Computed values

1. AlAu₆Ag₅ (Cmmm): r2SCAN meta-GGA perceptual lightness L* 90, CIELAB red-green coordinate a* 1, b* coordinate in CIELAB colour space 21, CIELAB chroma C* 21
2. Be₂CuCa₂P₃ (P6₃/mmc): r2SCAN meta-GGA perceptual lightness L* 68, CIELAB red-green coordinate a* -1, b* coordinate in CIELAB colour space 0.00, CIELAB chroma C* 1
3. CuTi₈C₄ (C2/m): r2SCAN meta-GGA perceptual lightness L* 70, CIELAB red-green coordinate a* 5, b* coordinate in CIELAB colour space 0.00, CIELAB chroma C* 5
4. Ta₃ScMg₂N₆ (C2/m): r2SCAN meta-GGA perceptual lightness L* 73, CIELAB red-green coordinate a* 5, b* coordinate in CIELAB colour space 29, CIELAB chroma C* 29
5. Sr2Au4Ga3Si (P-4m2): r2SCAN meta-GGA perceptual lightness L* 85, CIELAB red-green coordinate a* 0.00, b* coordinate in CIELAB colour space 2, CIELAB chroma C* 2
6. MnAgO₃ (Cmmm): r²SCAN+U perceptual lightness L* 64, CIELAB red-green coordinate a* 0.00, b* coordinate in CIELAB colour space 1, CIELAB chroma C* 1
7. AlCrMn₂ (P4/mmm): r2SCAN meta-GGA perceptual lightness L* 74, CIELAB red-green coordinate a* 0.00, b* coordinate in CIELAB colour space -1, CIELAB chroma C* 1
8. Cu₂YSi₂ (I4/mmm): r2SCAN meta-GGA perceptual lightness L* 75, CIELAB red-green coordinate a* 4, b* coordinate in CIELAB colour space 0.00, CIELAB chroma C* 4
9. Al₄ZnZr (Cmmm): r2SCAN meta-GGA perceptual lightness L* 85, CIELAB red-green coordinate a* 0.00, b* coordinate in CIELAB colour space -2, CIELAB chroma C* 2
10. Sn₂AuPt₉ (P4/mmm): r2SCAN meta-GGA perceptual lightness L* 84, CIELAB red-green coordinate a* 0.00, b* coordinate in CIELAB colour space 7, CIELAB chroma C* 7
11. Sn₄Ag₃PtBa₂ (P-4m2): r2SCAN meta-GGA perceptual lightness L* 74, CIELAB red-green coordinate a* 10, b* coordinate in CIELAB colour space 3, CIELAB chroma C* 11
12. AlAu₂Ca₈ (C2/m): r2SCAN meta-GGA perceptual lightness L* 84, CIELAB red-green coordinate a* -2, b* coordinate in CIELAB colour space 4, CIELAB chroma C* 4
13. Sn₃Sc₄ (I-43d): r2SCAN meta-GGA perceptual lightness L* 75, CIELAB red-green coordinate a* 1, b* coordinate in CIELAB colour space 4, CIELAB chroma C* 4
14. AlZn₂Ni₅ (I4/mmm): r2SCAN meta-GGA perceptual lightness L* 82, CIELAB red-green coordinate a* 1, b* coordinate in CIELAB colour space 9, CIELAB chroma C* 9
15. InZnTi₄N₂ (P-6m2): r2SCAN meta-GGA perceptual lightness L* 77, CIELAB red-green coordinate a* -4, b* coordinate in CIELAB colour space 1, CIELAB chroma C* 4
16. YbIrSn (P-62m): r2SCAN meta-GGA perceptual lightness L* 77, CIELAB red-green coordinate a* 2, b* coordinate in CIELAB colour space 6, CIELAB chroma C* 6
17. HfMg₅ (P4/mmm): r2SCAN meta-GGA perceptual lightness L* 92, CIELAB red-green coordinate a* -1, b* coordinate in CIELAB colour space 0.00, CIELAB chroma C* 1
18. SnHf₂N (R3m): r2SCAN meta-GGA perceptual lightness L* 77, CIELAB red-green coordinate a* 1, b* coordinate in CIELAB colour space 2, CIELAB chroma C* 3
19. Y4Mg5Ag (C2/m): r2SCAN meta-GGA perceptual lightness L* 78, CIELAB red-green coordinate a* 1, b* coordinate in CIELAB colour space 1, CIELAB chroma C* 2
20. MgCaSb₂ (Pnma): r²SCAN+rVV10 perceptual lightness L* 67, CIELAB red-green coordinate a* 5, b* coordinate in CIELAB colour space -7, CIELAB chroma C* 9
21. Mg3Cu8Ag (P3m1): r2SCAN meta-GGA perceptual lightness L* 88, CIELAB red-green coordinate a* 4, b* coordinate in CIELAB colour space 5, CIELAB chroma C* 6
22. Zn₃PdIr₂Zr₃ (P-62m): r2SCAN meta-GGA perceptual lightness L* 77, CIELAB red-green coordinate a* -4, b* coordinate in CIELAB colour space -1, CIELAB chroma C* 4
23. Ga₃ZnMg₄ (P4/mmm): r2SCAN meta-GGA perceptual lightness L* 91, CIELAB red-green coordinate a* 13, b* coordinate in CIELAB colour space 12, CIELAB chroma C* 17
24. Ca₂Ge₂Si (C2/m): r2SCAN meta-GGA perceptual lightness L* 69, CIELAB red-green coordinate a* 2, b* coordinate in CIELAB colour space -3, CIELAB chroma C* 3